DFT results

When Ca6PtO8 [Fm-3m] is calculated with PET-OMat-S (machine-learned potential) (remark: without LO-TO splitting), the top zone-centre optical mode is 500 1/cm.